Computed values

Within DFT-r2SCAN, a Ga atom (bonded to 4 O; 3.33 Å from the defect) at interstitial H (charge -1; as a hydroxyl; nearest metals Zn at 2.4 Å, Zn at 2.5 Å, Zn at 2.6 Å, In at 3.1 Å and Ga at 3.3 Å) in a-InGaZnO$_{4}$ (low density, 5.24 g/cc) (remark: such values missed their lab check; a learned potential made the glass; metals trap two of the electrons, and in HSE06 such forms are almost never as stable as charge +1; includes a lasting rearrangement of the glass; the sign means little, as η is near 1) is found to have a gallium-71 quadrupolar coupling C_Q of -14.2 MHz and a quadrupolar asymmetry parameter η$_{Q}$ of 0.98.
Within DFT-r2SCAN, a Ga atom (bonded to 4 O; 3.93 Å from the defect) at an O vacancy (charge 0; the missing O was bonded to 3 Ga; nearest metals Ga at 1.4 Å, Ga at 1.6 Å, Ga at 2.1 Å, Ga at 2.8 Å and Ga at 3.4 Å) in amorphous indium gallium zinc oxide with an atomic ratio of In:Ga:Zn = 1:4:1 (remark: such values missed their lab check; a learned potential made the glass) is found to have a gallium-71 quadrupolar coupling C_Q of 16.9 MHz and a quadrupolar asymmetry parameter η$_{Q}$ of 0.61.
A Ga atom (bonded to 5 O; 3.90 Å from the defect) at interstitial H (charge -1; as H on metal; nearest metals Ga at 1.5 Å, Ga at 1.8 Å, Ga at 3.0 Å, Ga at 3.1 Å and Ga at 3.2 Å) in a-Ga-Zn-O (cation ratio Ga:Zn = 5:1) was studied in HSE06 on r2SCAN geometries (remark: such values missed their lab check; a learned potential made the glass; usually not the lowest form at this charge), where its gallium-71 quadrupolar coupling C_Q equals 13.7 MHz.
Within LAK on r2SCAN geometries, a Ga atom (bonded to 4 O; 3.25 Å from the defect) at an O vacancy (charge +2; the missing O was bonded to 3 In; nearest metals In at 1.9 Å, In at 2.3 Å, In at 2.4 Å, In at 3.1 Å and Ga at 3.2 Å) in a-In-Ga-O (cation ratio In:Ga = 1:1) (remark: such values missed their lab check; a learned potential made the glass) is found to have a gallium-71 quadrupolar coupling C_Q of -14.8 MHz.
Within LAK on r2SCAN geometries, a Ga atom (bonded to 4 O; 3.05 Å from the defect) at interstitial H (charge -1; as a hydroxyl; nearest metals Ga at 2.3 Å, Ga at 2.6 Å, Ga at 2.7 Å, In at 2.8 Å and Ga at 3.1 Å) in amorphous In-Ga oxide (In:Ga = 1:2) (remark: such values missed their lab check; a learned potential made the glass; metals trap two of the electrons, and in HSE06 such forms are almost never as stable as charge +1; includes a lasting rearrangement of the glass) is found to have a gallium-71 quadrupolar coupling C_Q of -17.6 MHz.
Within r2SCAN with semicore states, a Ga atom (bonded to 4 O at 1.81 to 1.86 Å) in amorphous indium gallium zinc oxide with an atomic ratio of In:Ga:Zn = 3:2:1 (quenched sample no. 1, free of defects) (remark: such values missed their lab check; a learned potential made the glass) is found to have a gallium-71 quadrupolar coupling C_Q of 12.5 MHz.
A Ga atom (bonded to 4 O; 3.01 Å from the defect) at an O vacancy holding two H (charge +2; as one H on metal and a hydroxyl; the missing O was bonded to 2 In, 1 Ga and 1 Zn; nearest metals Ga at 1.8 Å, In at 2.2 Å, Zn at 2.5 Å, In at 2.5 Å and In at 3.6 Å) in amorphous indium gallium zinc oxide with an atomic ratio of In:Ga:Zn = 2:3:1 was studied in DFT-r2SCAN (remark: such values missed their lab check; a learned potential made the glass; the sign means little, as η is near 1), where its gallium-71 quadrupolar coupling C_Q equals 10.8 MHz and its quadrupolar asymmetry parameter η$_{Q}$ equals 0.98.
A Ga atom (bonded to 4 O; 2.75 Å from the defect) at an O vacancy (charge +2; the missing O was bonded to 4 Ga; nearest metals Ga at 2.2 Å, Ga at 2.2 Å, Ga at 2.5 Å, Ga at 2.7 Å and Ga at 3.5 Å) in a-In-Ga-O (cation ratio In:Ga = 1:5) was studied in DFT-r2SCAN (remark: such values missed their lab check; a learned potential made the glass), where its gallium-71 quadrupolar coupling C_Q equals 18.2 MHz and its quadrupolar asymmetry parameter η$_{Q}$ equals 0.25.
Within LAK on r2SCAN geometries, a Ga atom (bonded to 4 O at 1.79 to 1.94 Å) in amorphous indium gallium zinc oxide with an atomic ratio of In:Ga:Zn = 2:2:1 (quenched sample no. 1, free of defects) (remark: such values missed their lab check; a learned potential made the glass) is found to have a gallium-71 quadrupolar coupling C_Q of 21.8 MHz.
Within r2SCAN with semicore states, a Ga atom (bonded to 5 O at 1.88 to 1.99 Å) in amorphous Ga$_{2}$O$_{3}$ (quenched sample no. 2, free of defects) (remark: such values missed their lab check; a learned potential made the glass) is found to have a gallium-71 quadrupolar coupling C_Q of 7.1 MHz.
Within r2SCAN with semicore states, a Ga atom (bonded to 4 O at 1.82 to 1.92 Å) in amorphous indium gallium zinc oxide with an atomic ratio of In:Ga:Zn = 1:3:2 (quenched sample no. 2, free of defects) (remark: such values missed their lab check; a learned potential made the glass) is found to have a gallium-71 quadrupolar coupling C_Q of -11.3 MHz.
Within DFT-r2SCAN, a Ga atom (bonded to 4 O; 2.35 Å from the defect) at interstitial H (charge -1; as a hydroxyl; nearest metals Ga at 2.4 Å, In at 2.6 Å, In at 2.7 Å, Zn at 3.3 Å and In at 3.6 Å) in amorphous indium gallium zinc oxide with an atomic ratio of In:Ga:Zn = 3:1:2 (remark: such values missed their lab check; a learned potential made the glass; it may ionize in a larger cell; metals trap two of the electrons, and in HSE06 such forms are almost never as stable as charge +1) is found to have a gallium-71 quadrupolar coupling C_Q of -18.3 MHz and a quadrupolar asymmetry parameter η$_{Q}$ of 0.69.
A Ga atom (bonded to 4 O; 3.93 Å from the defect) at an O vacancy holding two H (charge 0; as two H on metals; the missing O was bonded to 2 Ga and 1 Zn; nearest metals Ga at 1.8 Å, Zn at 2.0 Å, Zn at 2.5 Å, Zn at 2.6 Å and Zn at 3.5 Å) in amorphous Ga-Zn oxide (Ga:Zn = 1:2) was studied in LAK on r2SCAN geometries (remark: such values missed their lab check; a learned potential made the glass; includes a lasting rearrangement of the glass), where its gallium-71 quadrupolar coupling C_Q equals 14.5 MHz.
Within DFT-r2SCAN, a Ga atom (bonded to 4 O; to 5 O without the defect; 2.30 Å from the defect) at an O vacancy holding one H (charge -1; as H on metal; the missing O was bonded to 3 Ga; nearest metals Ga at 1.9 Å, Ga at 1.9 Å, Ga at 2.3 Å, Zn at 3.2 Å and Ga at 3.3 Å) in a-Ga-Zn-O (cation ratio Ga:Zn = 2:1) (remark: such values missed their lab check; a learned potential made the glass; metals trap two of the electrons, and in HSE06 such forms are almost never as stable as charge +1) is found to have a gallium-71 quadrupolar coupling C_Q of 14.3 MHz and a quadrupolar asymmetry parameter η$_{Q}$ of 0.60.